First-principles data

Formula; Symmetry; System; Functional; Remark; Result
AsCNbTi; P-6m2; -; r2SCAN; -; density of states within about 0.2 eV of the Fermi level 0.282 states/eV per atom
(010)-oriented ordered MoSi0.5Ge1.5 surface; Cm; thickness t = 8.2 Å; r2SCAN; -; density of states within about 0.2 eV of the Fermi level 0.648 states/eV per atom
Ba2N; R-3m; (10-11) surface, 13.4 Å film; HSE06; -; density of states within about 0.2 eV of the Fermi level 0.324 states/eV per atom
Mg2Sc2Co; I4/mmm; -; HSE06; -; "density of states within about 0.2 eV of the Fermi level 0.265 states/eV per atom; spin polarisation near the Fermi level 47.37 %; largest spin moment on one atom 1.719 μB"
(100)-oriented Bi3InTe4 surface; I4/mmm; thickness t = 12.8 Å; HSE03; doubtful; density of states within about 0.2 eV of the Fermi level 0.441 states/eV per atom
(100)-oriented LaMgPdSi2 surface; I-4m2; thickness t = 10.4 Å; r2SCAN; -; density of states within about 0.2 eV of the Fermi level 0.369 states/eV per atom
La4Se5Sr; I4/mmm; -; vdW-DF3-opt1; -; density of states within about 0.2 eV of the Fermi level 0.521 states/eV per atom
CaLaS2; P4/mmm; (110) surface, 17.2 Å film; HISS+SOC; -; density of states within about 0.2 eV of the Fermi level 0.241 states/eV per atom
AgIn; P6/mmm; -; r²SCAN+SOC; -; density of states within about 0.2 eV of the Fermi level 0.354 states/eV per atom
(100)-oriented NbSi4Ti surface; C2/m; thickness t = 20.4 Å; LDA; -; density of states within about 0.2 eV of the Fermi level 0.533 states/eV per atom
Ni2Si; P4/nmm; (100) surface, 5.1 Å film; r²SCAN+rVV10; -; density of states within about 0.2 eV of the Fermi level 0.434 states/eV per atom
NiSi2; -; (311) film, about 15 Å thick, with Sn for the outermost Si; HSE06; -; density of states within about 0.2 eV of the Fermi level 0.144 states/eV per atom
(10-10)-oriented GaLa6Sn2 surface; P-62m; thickness t = 14.1 Å; PBEsol; -; density of states within about 0.2 eV of the Fermi level 1.299 states/eV per atom
(110)-oriented Co5Fe surface; P4/mmm; thickness t = 3.5 Å; PBEsol; -; "density of states within about 0.2 eV of the Fermi level 1.288 states/eV per atom; spin polarisation near the Fermi level -72.40 %; largest spin moment on one atom 2.891 μB"
Co2MgNb; -; thin (110)-oriented layer, approximately 11 Å thick, with Ag on the outermost Mg sites; HSE06; -; density of states within about 0.2 eV of the Fermi level 0.487 states/eV per atom
InSbSn2; I-42d; -; LDA; -; density of states within about 0.2 eV of the Fermi level 0.071 states/eV per atom
(11-20)-oriented GaHf4N2Sn surface; P-6m2; thickness t = 8.0 Å; HSE06; -; density of states within about 0.2 eV of the Fermi level 0.281 states/eV per atom
BRh3Sn; I4/mcm; -; r²SCAN+SOC; -; density of states within about 0.2 eV of the Fermi level 0.360 states/eV per atom
SrCuCrAs2; I-4m2; -; r2SCAN; -; "density of states within about 0.2 eV of the Fermi level 0.379 states/eV per atom; spin polarisation near the Fermi level 99.16 %; largest spin moment on one atom 3.189 μB"
(101)-oriented IrMo surface; P4/mmm; thickness t = 8.9 Å; r2SCAN; -; density of states within about 0.2 eV of the Fermi level 0.789 states/eV per atom
(11-20)-oriented CoPd surface; P-6m2; thickness t = 6.6 Å; GAM; -; "density of states within about 0.2 eV of the Fermi level 1.258 states/eV per atom; spin polarisation near the Fermi level -79.29 %; largest spin moment on one atom 2.154 μB"
(110)-oriented PdRh4Ta5 surface; P4/mmm; thickness t = 8.0 Å; r²SCAN+SOC; -; density of states within about 0.2 eV of the Fermi level 0.942 states/eV per atom
AuCaGaIn; C2/m; -; r2SCAN; -; density of states within about 0.2 eV of the Fermi level 0.293 states/eV per atom
PdAu2Cu2Zn2; C2/m; -; PBEsol; -; "density of states within about 0.2 eV of the Fermi level 0.298 states/eV per atom; shear modulus (Hill average) 34.42 GPa; Young's modulus (Hill average) 96.22 GPa; Poisson's ratio (Hill average) 0.398; longitudinal speed of sound in a polycrystal 3.989 km/s; transverse speed of sound in a polycrystal 1.644 km/s"
BaCu2In; P63/mmc; -; TASK; -; density of states within about 0.2 eV of the Fermi level 0.475 states/eV per atom
Hf4BiAsP2; P-6m2; (11-20) surface, 9.3 Å film; HISS; -; density of states within about 0.2 eV of the Fermi level 0.245 states/eV per atom
Ag2Ba; P6/mmm; -; optB88-vdW; -; "density of states within about 0.2 eV of the Fermi level 0.399 states/eV per atom; mean Fermi velocity 5.866 10⁵ m/s"
CMn2Zn; R3m; -; LDA; -; "density of states within about 0.2 eV of the Fermi level 0.798 states/eV per atom; mean Fermi velocity 2.217 10⁵ m/s; spin polarisation near the Fermi level 13.65 %; largest spin moment on one atom 1.697 μB"
(100)-oriented AlCrCu surface; P4/nmm; thickness t = 8.8 Å; r2SCAN; -; density of states within about 0.2 eV of the Fermi level 0.568 states/eV per atom
(100)-oriented MnSbTi surface; P4/nmm; thickness t = 8.1 Å; BLYP; doubtful; "density of states within about 0.2 eV of the Fermi level 0.792 states/eV per atom; spin polarisation near the Fermi level -14.49 %; largest spin moment on one atom 1.766 μB"
(100)-oriented Cs3O4Pt surface; I4/mmm; thickness t = 10.1 Å; PBEsol; -; density of states within about 0.2 eV of the Fermi level 1.443 states/eV per atom
(100)-oriented AlGaSc surface; Pnma; thickness t = 9.9 Å; PBEsol; -; density of states within about 0.2 eV of the Fermi level 0.773 states/eV per atom